Q: What does r2SCAN+rVV10 give for the reaction Te(C2H5)2(g) → TeC2H5* + C2H5* (dissociative adsorption; TeC2H5 goes to the In atom and C2H5 to the P atom) at two bonded surface atoms (bare In and bare P) on clean InP(110) (1.47 nm² cell)?
A: The newly formed Te–In bond distance in the final state is 2.76 Å and the newly formed C–P bond distance in the final state is 1.87 Å.

Q: What does r2SCAN+rVV10 give for the etch step (*Ge)SiHF2 + HF(g) + H2O(g) → *GeH + H2O(g) + SiHF3(g) (HF breaking the last Si-Ge back bond, with H2O as the proton's relay) on Ge(111), with one H on each top Ge atom (1.25 nm² cell) (remark: other bonds change too)?
A: The ZPE correction to the activation energy from the adsorbed state is -0.09 eV, the transition-state ZPVE relative to that of the separated reactants is 0.07 eV and the ZPVE term in ΔEr (sep. reactants → sep. products) is 0.02 eV.

Q: What does r2SCAN with a full core hole give for an O atom (neighbours Ga at 1.91 Å (which has 4 O), Ga at 2.12 Å (4 O), In at 2.15 Å (5 O), In at 2.57 Å (6 O); 2.4 Å from the defect) at an O vacancy (charge 0; the missing O was bonded to 2 In and 2 Ga; nearest metals In at 1.9 Å, Ga at 1.9 Å, Ga at 2.4 Å, In at 2.4 Å and In at 3.6 Å) in a-In–Ga–Zn–O with cation ratio In:Ga:Zn = 2:3:1 (1 eV broadening applied, energy calibrant: measured ZnO peak) (remark: such values missed their lab check; a learned potential made the glass)?
A: The oxygen K-edge photoabsorption onset (defined by σ reaching 0.25 Mb) is 531.63 eV, the spectral centroid Ec of the oxygen K-edge absorption in the range 528 to 548 eV is 537.97 eV, the O K-edge XANES peak energy (peak 1 of 3) is 533.3 eV, the photon energy of O K-edge absorption peak 2 of 3 is 536.9 eV and the O K-edge photoabsorption peak location (no. 3 of 3) is 538.8 eV.

Q: What does r2SCAN + T-matrix give for Li_{In} in bixbyite In₂O₃ (In site with C2 symmetry, charge state -2) (remark: not checked against measurements; the defect's scattering is probably a little low; a charged defect's resonance can depend on the cell's size; the change in the bonds probably reaches beyond the atoms calculated; rough, as an atom is too loosely held to be harmonic)?
A: The lowest-lying phonon scattering resonance frequency, phase-shift derived, sharp or broad is 3.9 THz.

Q: What does RPBE at r2SCAN's lattice give for the Si_{Al}–Oᵢ pair in α-Al₂O₃ (charge +1, C1 symmetry, local vibrational mode: the highest of 2, an asymmetric O-O-Si stretch) (remark: its lab check passed, but had no case like this)?
A: The harmonic frequency is 1100 1/cm.

Q: What does HSE06 hybrid DFT give for Pb substituting for Ga in free-standing monolayer GaS (remark: a lower bound, as the guest's own compounds aren't counted; not checked against measurements)?
A: The energy of formation when neutral, gallium-rich, taking lead from its fcc crystal is 2.39 eV and the energy of formation when neutral, sulfur-rich, taking lead from its fcc crystal is 0.84 eV.

Task: estimate the rev-vdW-DF2 result for the reaction cyclo[C(CH2CH3)(SiH2)CHCHCHCH]* → (EtCp)* + SiH2* on Co/Si-terminated CoSi2(110) (remark: this method missed its lab check).
Answer: intrinsic activation energy of the surface step, from the adsorbed reactant 0.73 eV

Q: What does r2SCAN meta-GGA give for an extra F atom in amorphous W64B20N16 (mean over cells, without zero-point energy) (remark: not checked against measurements; a site's energy may be too low, if the glass itself settled; a most stable site has a host atom moved to another place, and a lower one may have been missed; one hop may have a higher saddle; a cell of the glass isn't fully settled; the settled glass's own saddles weren't calculated, which makes the barrier unsure; an unconverged hop may be higher; leaves out a cell with no converged saddle; for H in metallic glasses such barriers are mostly above the measured ones; a learned potential made the glass)?
A: The activation energy for diffusion is 3.36 eV.

Q: What does HSE06 at r2SCAN's lattice give for B on Si's site next to interstitial O in 4H-SiC (P63mc) (4H polytype, charge -1, Cs symmetry, local vibrational mode: the 2nd highest of 5, mostly of atoms other than the defect's B and O) (remark: may lie within the host's longitudinal optical band)?
A: The harmonic frequency is 999 1/cm.

Q: What does HSE06 + one-dimensional multiphonon theory give for Mo_{Ti} in rutile TiO₂ (total magnetization (μB): 0 for q = +2, 1 for q = +1) (remark: depends on the cell's size; the host also self-traps holes; other routes probably dominate; depends on where the coupling is taken; such values missed their lab check badly, and real capture can be far faster)?
A: The σp(T = 300 K) for direct multiphonon capture of a hole at a defect of charge +1 is 3.1e-21 cm², the σp(T = 150 K) for direct multiphonon capture of a hole at a defect of charge +1 is 1e-21 cm², the σp(T = 450 K) for direct multiphonon capture of a hole at a defect of charge +1 is 9.9e-21 cm², the nonradiative hole capture coefficient at 300 K, direct multiphonon emission, for a centre initially in charge state +1 is 2.3e-14 cm³/s and the apparent activation energy Eσ for hole capture at charge +1, from the cross-section near 300 K is 0.06 eV.

Task: estimate the r2SCAN+rVV10 result for the polar Pca2₁ phase of HfO₂ with 6.25 cat.% Ti (film constrained in plane to the (001) net of the polar phase, biaxially strained by +2%, own lowest-energy orientation, alloy modeled by one Hf₃₀Ti₂O₆₄ SQS) (remark: not checked against measurements).
Answer: shortest pseudocubic lattice parameter 4.950 Å, intermediate-length cell edge in the pseudocubic setting 5.098 Å and longest pseudocubic axis 5.326 Å

Task: estimate the HISS result for the Mg_{Hf}–Ti_{Hf} pair in monoclinic HfO₂ (μ_tot(q = 0) = 0 μB, μ_tot(q = -1) = 1 μB, q = -1 in a metastable atomic configuration) (remark: one charge is never the lowest (negative U); such values missed their lab check).
Answer: classical (Franck-Condon) emission energy for radiative electron capture at charge 0 1.40 eV and vertical photoionisation energy for electron release from charge state -1 3.89 eV